r2SCAN+rVV10 predicts that the etch step (*Ge)GeH3 + H(g) → *Ge• + GeH4(g) (H• breaking the last Ge-Ge back bond; once the site has reacted with 2 H2) on H/Ge(111) at a coverage of one H on every top-layer Ge atom (1.25 nm² cell) (remark: its k-points omit Γ, so the gap may be too wide; may include the relief of strain in an etched pit) has a vacuum-aligned highest occupied level of the product slab, free of gaseous products of -4.54 eV and a slab LUMO energy vs. vacuum after reaction, with any gas-phase product removed of -4.23 eV.
r2SCAN-D4//ωB97X-D3(BJ) gives the gas-phase dissociation TiCl3(OSiH3) → TiCl3 + SiH3O (remark: not checked against measurements) a dissociation energy at 0 K of 4.83 eV.